First-principles data

r2SCAN predicts that tetragonal Co8In (001) (I4/mmm) (thickness t = 7.1 Å) has a work function φ of 4.3 eV.
r2SCAN gives the Nb_Ta defect (next to 5 Ta and 3 W) in rhombohedral Ta4W3 (R-3m) (substituted fraction x = 1/16) a density of electronic states g(E) within roughly 0.4 eV on either side of the Fermi level of 0.795 states/eV per atom.
optB86b-vdW gives trigonal tin ditelluride (P-3m1) a density of electronic states g(E) within roughly 0.2 eV on either side of the Fermi level of 0.575 states/eV per atom and a Fermi velocity averaged over the Fermi surface of 8.765 10⁵ m/s.
HISS predicts that a thin film exposing the (001) face of TaV5W6 (~13 Å thick ({110} of the parent cubic lattice), outermost V replaced by Nb) has a density of electronic states g(E) within roughly 0.2 eV on either side of the Fermi level of 0.591 states/eV per atom.
vdW-DF3-opt2 gives the neutral v_S defect (next to 1 Cd and 3 Zn) in trigonal Cd2Zn4S3Te3 (P3m1) (48-atom supercell, referenced to the pure elements) (remark: doubtful: it includes the strain energy of another functional's geometry) an E_f of 2.7 eV.
PBEsol predicts that a thin film exposing the (100) face of PdAg3 (~12 Å thick ({0001} of the parent hexagonal lattice), outermost Ag replaced by Zn) has a density of electronic states g(E) within roughly 0.2 eV on either side of the Fermi level of 0.378 states/eV per atom.
GAM gives the P_S defect (site 1 of 3) in a sheet of InAlS3 (substituted fraction x = 1/24) (remark: doubtful) a theoretical maximum gap around the Fermi energy of 1.172 eV.
HSE06 gives monoclinic Sr2Na4SeS3 (Cm) a theoretical band gap of 3.8 eV.
SG4 predicts that tetragonal NbRu5Al4 (P4/mmm) has a density of electronic states g(E) within roughly 0.2 eV on either side of the Fermi level of 0.611 states/eV per atom.
PBEsol gives Zr5Ti3Pd2Au2 (Imm2) a density of electronic states g(E) within roughly 0.4 eV on either side of the Fermi level of 0.757 states/eV per atom, a Voigt–Reuss–Hill shear modulus of 40.26 GPa, a Hill Young's modulus E_H of 110.0 GPa, a highest Γ-point phonon frequency of the simulation cell of 254.7 1/cm, an enthalpy of mixing ΔH_mix from the P4/mmm end members Zr4PdAu and Ti4PdAu of 34.82 meV/atom and a Poisson's ratio (Hill) of 0.366.
SevenNet-l3i5 (machine-learned potential) gives orthorhombic HfAu5Ag2 (Fmmm) a volume of 18 A^3/atom.
GAM gives orthorhombic Yb2Ni4AsP3 (Amm2) (remark: 4f levels left out) a theoretical band gap of 0.0 eV.
HSE06 gives the neutral v_In defect (next to 3 Ag, 3 Au and 6 In) in trigonal Au3Ag7In2 (P3m1) (supercell of 48 atoms) a density of electronic states g(E) within roughly 0.4 eV on either side of the Fermi level of 0.251 states/eV per atom.
r2SCAN gives InNbO4 (P2/c) a Voigt–Reuss–Hill shear modulus of 68.42 GPa, a Hill Young's modulus E_H of 182.4 GPa, a Poisson's ratio (Hill) of 0.333, a polycrystalline longitudinal elastic wave velocity v_l of 6.640 km/s, an isotropic aggregate V_S of 3.322 km/s and an elastic Debye temperature θ_D of 482.9 K.
HSE06 gives tetragonal Rh2PtIn (100) (I4/mmm) (thickness t = 4.0 Å) a theoretical band gap of 0.0 eV.
MS2 gives Sn3SiO8 (P3m1) an electron effective mass m* of 0.37 m₀.
r2SCAN predicts that the (11-20) surface of Ti2Ir3Sn2 (R3m) (11.0 Å film) has a work function φ of 4.4 eV.
rMS-RPBEl predicts that pyrite-type palladium pernitride has a theoretical HOMO-LUMO gap of 0.077 eV.
r2SCAN gives orthorhombic BeCd2SeTe2 (100) (Imm2) (thickness t = 8.4 Å) an ionization potential of 5.4 eV.
optB86b-vdW gives the neutral v_In defect (site 4 of 5) in rhombohedral In5Ga2As2Sb5 (R3m) (supercell of 42 atoms) a density of electronic states g(E) within roughly 0.4 eV on either side of the Fermi level of 0.220 states/eV per atom.
PBEsol predicts that Os substituting for Ru in Ta2Ru (P-3m1) (1 in 12) has a density of electronic states g(E) within roughly 0.4 eV on either side of the Fermi level of 0.510 states/eV per atom.
HSE06 predicts that the neutral Mg_Si defect in a sheet of MgSnSi2O6 (supercell of 30 atoms) (remark: doubtful) has an ionization potential of 4.6 eV.
r2SCAN gives the Pt_Cu defect in trigonal Ag5Cu (P-3m1) (substituted fraction x = 1/4) a density of electronic states g(E) within roughly 0.4 eV on either side of the Fermi level of 0.257 states/eV per atom.
HSE06 predicts that orthorhombic Ba4MgZnBi4 (I222) has an average distance from Zn to its 4 nearest neighbors of 2.878 angstrom.